DFT results

Sc3MgZr4CrTc15 (P3m1) by r2SCAN meta-GGA -> enthalpy of formation -0.3 eV/atom
LaZnSb2 (P2_1/c) by optB86b-vdW -> enthalpy of formation -0.7 eV/atom
Zn3In (Cmcm) by r2SCAN+rVV10 -> enthalpy of formation 0.1 eV/atom
NbWTc2 (Fm-3m) by r2SCAN meta-GGA -> enthalpy of formation -0.2 eV/atom
Ba2SrIr2O9 (Cm) by HSE06 hybrid DFT -> enthalpy of formation -1.6 eV/atom
Zr5TiN6 (P-3m1) by r2SCAN meta-GGA -> enthalpy of formation -1.9 eV/atom
MgTeBr (P2/m) by r2SCAN+rVV10 -> enthalpy of formation -1.1 eV/atom
Ni12Cu8Al3B6 (Fm-3m) by r2SCAN meta-GGA -> enthalpy of formation -0.2 eV/atom
Ni6Fe3S8 (R-3m) by r2SCAN meta-GGA -> enthalpy of formation -0.5 eV/atom
BiScCl6 (R3) by r2SCAN meta-GGA -> enthalpy of formation -1.8 eV/atom
Bi3TaO7 (C222_1) by r2SCAN+rVV10 -> enthalpy of formation -2.0 eV/atom
Heusler Pd2ZrIn by r2SCAN meta-GGA -> enthalpy of formation -0.8 eV/atom